Calculated properties

transition-state theory on ωB97M(2)//PBE0-D3(BJ) predicts that the gas-phase reaction ScCp3 + HF → ScCp2F + CpH (remark: not checked against measurements; the reactants first form a complex; the barrier from the reactants' complex may be much higher) has a log10 of the pseudo-first-order rate constant in s⁻¹ at 100 Pa of co-reactant and 400 °C of 6.6.

r2SCAN+rVV10 predicts that pyrrole adsorbed on bare NiSi(010), in the setting Pnma, whose b is the shortest axis (coverage 0.89 per nm², intact) (remark: the thin slab distorts; the surface is metastable, as it has a lower form) has a shortest C_ads–Ni_surf bond distance of 2.05 Å, a shortest C_ads–Si_surf bond distance of 1.93 Å, a shortest N_ads–Si_surf bond distance of 2.00 Å, a maximum adsorption-induced C–C bond length change of 0.192 Å, a largest change in C–N bond distance upon adsorption of 0.171 Å and a largest change in C–H bond distance upon adsorption of 0.018 Å.

HSE06 (relaxed in HSE06) predicts that interstitial O in amorphous In-Ga-Zn oxide (In:Ga:Zn = 2:3:1) (at a site where it rests at charge 0 as a peroxide ion, with O bonded to In at 2.11 Å, In at 2.17 Å, and O bonded to In at 2.12 Å, In at 2.12 Å, Fermi level at the conduction band minimum, against ½O2) (remark: a learned potential made the glass; not checked against measurements, and a related check on crystals missed; one site in one model; a lower form of another sort isn't counted) has an E<sub>form</sub>, charge state -1 of 0.27 eV.

r²SCAN predicts that a Zn atom (bonded to 4 O at 1.95 to 2.05 Å) in non-crystalline Ga-Zn oxide of metal composition Ga:Zn = 1:2 (defect-free, quenched sample 1) (remark: such values missed their lab check; a learned potential made the glass; the sign means little, as η is near 1) has a ⁶⁷Zn NMR quadrupolar coupling parameter C_Q of -20.1 MHz and an EFG tensor asymmetry of 0.97.

ωB97M-V/SMD//B3LYP-D4 with 12 explicit outer waters predicts that the aqueous half-reaction [Cu(N2H4)(H2O)5]²⁺ + e⁻ ⇌ [Cu(N2H4)(H2O)3]⁺ + 2 H2O (ligand, in any protonation state: hydrazine) (remark: the method's mean absolute error on like measurements is 0.19 V) has a standard redox potential (vs. SHE) of 0.28 V.

r²SCAN predicts that L12 VRh<sub>3</sub> (remark: not checked against measurements) has a relative Fermi surface area of closed hole-like pockets of 53 % and a closed electron pockets, proportion of FS area of 48 %.

rev-vdW-DF2//r2SCAN+rVV10 gives an inhibitor layer of (dimethylamino)trimethylsilane (bound by SiMe3(NMe2) → SiC5H14N* + ½ H2) on bare TiN(100) (1.78 nm² cell) (remark: r2SCAN+rVV10 missed its lab check on layers' densities and losses; its electronic state is in doubt; this layer may not form) a reaction energy per additional molecule on increasing the coverage from 0 to 0.6 nm⁻² of -0.67 eV, a reaction energy per additional molecule on increasing the coverage from 0.6 to 1.1 nm⁻² of -0.80 eV, a reaction energy per additional molecule on increasing the coverage from 1.1 to 1.7 nm⁻² of -0.67 eV, a reaction energy per additional molecule on increasing the coverage from 1.7 to 2.2 nm⁻² of -0.54 eV and a reaction energy per additional molecule on increasing the coverage from 2.2 to 2.8 nm⁻² of 1.70 eV.

HSE predicts that Cu on Hf's site in HfZrO4 [Pc] (net spin 3 μB at charge +2 and 4 μB at charge +1, in a metastable form at charge +1) (remark: the same atoms are lower as another defect; one charge is never the lowest (negative U)) has a (2+/+) CTL above the VBM of 0.94 eV and a (2+/+) CTL below the CBM of 4.68 eV.

PBEsol ΔSCF on HSE06 geometries predicts that an N atom (bonded to 3 Si at 1.69 to 1.78 Å; 2.9 Å from the defect's centre; 6.5 Å into the amorphous Si3N4 from the interface) at an N vacancy (charge -1; 4.6 Å into the amorphous Si3N4 from the interface) in a stack of SiO2 on Si3N4 (remark: atoms' shifts narrowly missed their lab check; one small model of the interface) has a N 1s XPS peak shift toward higher binding energy from the average position inside the amorphous Si<sub>3</sub>N<sub>4</sub> before the defect is introduced of -1.24 eV, an initial-state part of ΔE<sub>B</sub>(N 1s) w.r.t. the mean E<sub>B</sub> of interior sites in amorphous Si<sub>3</sub>N<sub>4</sub> with the defect absent of -1.25 eV and a final-state shift ΔE<sub>FS</sub>(N 1s) vs. the mean line inside a-Si<sub>3</sub>N<sub>4</sub> without the defect of 0.01 eV.

r2SCAN + T-matrix and Boltzmann transport gives the Mg<sub>Zr</sub> defect in monoclinic ZrO<sub>2</sub> [P2<sub>1</sub>/c] (charge -2, no free-carrier scattering, 1e20 defects/cm³) (remark: this method missed its lab check on dopants that give free carriers; the host's anharmonic force constants fit less well than usual) an average phonon-defect scattering rate at 1.5 THz due to the mass difference only of 0.25 ns⁻¹, an average phonon-defect scattering rate at 2 THz due to the mass difference only of 0.75 ns⁻¹, an average phonon-defect scattering rate at 3 THz due to the mass difference only of 4.1 ns⁻¹, an average phonon-defect scattering rate at 4 THz due to the mass difference only of 12 ns⁻¹, an average phonon-defect scattering rate at 6 THz due to the mass difference only of 55 ns⁻¹ and an average phonon-defect scattering rate at 8 THz due to the mass difference only of 53 ns⁻¹.

r2SCAN+rVV10 gives a C atom (in C6H16HfN2; bonded to 3 H and C; one of 2 alike) of the adsorbed product of the step O-H* + O-Hf(NEtMe)3* → (O)2Hf(NEtMe)2* + HNEtMe (earlier: Hf(NEtMe)4 binds at O-H and loses NEtMe as HNEtMe) on (101)-oriented α-cristobalite SiO<sub>2</sub> with a single-silanol surface concentration of 4.9 × 10¹⁴ cm⁻² (coverage 0.61 per nm²) (remark: the product may have lower forms) an internuclear distance of the carbon-hydrogen bond of 1.09 Å, a C–C bond length of 1.52 Å and a height relative to the topmost heavy atom of the surface before adsorption of 1.6 Å.

GGA-PBEsol predicts that a single Mo adatom at an A step (with a square microfacet) of Rh(111) (remark: the same calculation in r2SCAN+rVV10 missed its lab check on metal adatoms; the adatom is metastable, as it's lower once it enters or rearranges the surface) has an E<sub>ad</sub> at the lower side of the step edge (isolated-atom reference, negative = stable) of -6.955 eV.

PBEsol (partly with r2SCAN force constants) + T-matrix and Boltzmann transport gives Zn on Be's site in wurtzite BeO [P63mc] (charge -2, no free-carrier scattering, 1e20 defects/cm³, averaged over directions) (remark: the same calculation in r2SCAN missed its lab check on dopants that give free carriers; the defect's scattering is probably a little low) a κ<sub>ph</sub> at T = 200 K of 135 W m-1 K-1, a κ<sub>ph</sub> at T = 400 K of 94.0 W m-1 K-1 and a κ<sub>ph</sub> at T = 600 K of 74.0 W m-1 K-1.

scalar-relativistic r2SCAN gives the chlorine–cesium neutral-atom pair in isolation (lowest electronic state found, relative to the separate atoms) (remark: not checked against measurements) an interaction energy at a separation of 0.25 Å of 9631.0 eV, an interaction energy at a separation of 0.3 Å of 6364.3 eV, an interaction energy at a separation of 0.35 Å of 4288.9 eV, an interaction energy at a separation of 0.4 Å of 3010.9 eV, an interaction energy at a separation of 0.45 Å of 2193.5 eV and an interaction energy at a separation of 0.5 Å of 1648.3 eV.

r2SCAN+rVV10 gives Y-doped polar orthorhombic ZrO<sub>2</sub> (Pca2₁) with Y on 6.25% of cation sites and charge-compensating vacancies on 1.56% of O sites ((001) film at -1% biaxial strain, one quasi-random Zr30Y2O63 cell) a mean Born effective charge on Y atoms of 4.00 e, a mean Born effective charge on Zr atoms of 5.34 e and a mean Born effective charge on O atoms of -2.67 e.

transition-state theory on r2SCAN+rVV10 predicts that the reaction O-H* + MoO2Cl2 → O-MoO2Cl* + HCl at a full inhibitor layer of isopropanol (bound by iPrOH + OH* → C3H7O* + H2O; 3.6 per nm²) on a-Al<sub>2</sub>O<sub>3</sub> slab with 7.2 surface OH per nm² (1.11 nm² cell, gas at 10 Pa) (remark: not checked against measurements; one patch of a glass that a learned potential made; the slab has a lower form; with estimated vibrations) has a log10 of the net rate per site in s⁻¹ at 250 °C, ignoring competing reactions of -0.9, a log10 of the net rate per site in s⁻¹ at 400 °C, ignoring competing reactions of -1.0 and a log10 of the net rate per site in s⁻¹ at 550 °C, ignoring competing reactions of -1.1.